hybrid DFT (HSE06) predicts that C10H10Br2N2O3 (P-1) has a calculated least direct gap of 4.29 eV and a calculated band gap with spin-orbit coupling of 4.13 eV.

r²SCAN+U+rVV10 predicts that RbBiCrCl6 (rubidium bismuth chromium chloride) (No. 5) has a calculated least direct gap of 1.62 eV and a calculated band gap with spin-orbit coupling of 1.38 eV.

hybrid DFT (HSE06) gives C36H36Fe2O2S2Sn (No. 1) a calculated least direct gap of 4.37 eV, a calculated band gap with spin-orbit coupling of 4.33 eV and a calculated least direct gap with spin-orbit coupling of 4.33 eV.

hybrid DFT (HSE06) predicts that Ge2 In6 O9 Pt1 (No. 225) has a calculated least direct gap of 2.64 eV, a calculated band gap with spin-orbit coupling of 2.48 eV and a calculated least direct gap with spin-orbit coupling of 2.57 eV.

hybrid DFT (HSE06) predicts that Sr6Al7O16F (I-42d) has a calculated least direct gap of 5.26 eV and a calculated band gap with spin-orbit coupling of 5.26 eV.

hybrid DFT (HSE06) gives F2 O1 Ru1 (No. 71) a calculated least direct gap of 2.24 eV.

hybrid DFT (HSE06) gives Ba3U2VO9 (barium uranium vanadium oxide) (No. 164) a calculated least direct gap of 1.85 eV.

hybrid DFT (HSE06) predicts that O12 Sb5 Y3 (No. 217) has a calculated least direct gap of 4.26 eV, a calculated band gap with spin-orbit coupling of 4.23 eV and a calculated least direct gap with spin-orbit coupling of 4.25 eV.

hybrid DFT (HSE06) predicts that In3 O4 P1 (No. 173) has a calculated least direct gap of 2.20 eV and a calculated band gap with spin-orbit coupling of 1.16 eV.

r²SCAN+rVV10 predicts that Br1 Cl3 Mg1 Rb2 (No. 71) has a calculated least direct gap of 5.49 eV.

hybrid DFT (HSE06) gives Na2Ag2ThTe4 (sodium silver thorium telluride) (No. 12) a calculated least direct gap of 1.05 eV, a calculated band gap with spin-orbit coupling of 0.97 eV and a calculated least direct gap with spin-orbit coupling of 0.97 eV.

hybrid DFT (HSE06) predicts that O5 Ta1 Te1 (No. 1) has a calculated least direct gap of 3.47 eV, a calculated band gap with spin-orbit coupling of 3.38 eV and a calculated least direct gap with spin-orbit coupling of 3.38 eV.